Computed values

* threefold-coordinated Si site (two Si neighbors, one O neighbor) with F added to its dangling bond near the HfSiO4/Si(001) boundary, 0.6 Å deep in Si, interface 2, bottom Si(001)/HfSiO4 interface: DFT-HSE06 (remark: one site in one model; shallow levels aren't counted; a lower structure may be missing) charge state stable for all Fermi levels in the Si band gap 0.00 e
* interstitial H near the Si(001)/Si3N4 interface, on the a-Si3N4 side, 1.5 Å from interface 2, bonds: 1 N at charge +1, 1 Si at charge -1: DFT-r2SCAN (remark: one site in one model; shallow levels aren't counted) charge state stable for all Fermi levels in the Si band gap 1 e
* P on the Si site near the interface of Si2N2O on Si(001), 3.5 Å on the silicon side of interface no. 1: HISS (remark: one site in one model; shallow levels aren't counted; includes a wider rearrangement of the stack) charge state stable for all Fermi levels in the Si band gap 1 e
* Al on Si's site near the interface of SiO2 on Si(001) (model 3), 4-coordinated site (all O) in amorphous SiO2, 1.6 Å away from interface 2: DFT-HSE06 (remark: one site in one model; shallow levels aren't counted) charge state stable for all Fermi levels in the Si band gap -1 e
* a Si dangling bond (backed by three Si) with added SH near the interface of HfO2 on Si(001), 0.7 Å into the Si from interface 2, the lower (001) face of Si against HfO2: DFT-HSE06 (remark: one site in one model; shallow levels aren't counted; a lower structure may be missing; the passivant also bonds to other atoms; a nearby site is lower; a lower state of another sort isn't counted; its depth differs with its charge) charge state stable for all Fermi levels in the Si band gap 0.00 e
* As_Si at the N_2O≡Si• dangling-bond site near the Si4O5N2/Si(001) interface, 1.9 Å into the a-Si4O5N2 from interface 1: DFT-r2SCAN (remark: one site in one model; shallow levels aren't counted) charge state stable for all Fermi levels in the Si band gap 0.00 e
* an O vacancy with added F near the interface of Hf0.5Zr0.5O2/SiO2 on Si(001), 0.1 Å into the amorphous SiO2 from interface 2, the first interface of SiO2 with Hf0.5Zr0.5O2: DFT-r2SCAN (remark: one site in one model; shallow levels aren't counted) charge state stable for all Fermi levels in the Si band gap 1 e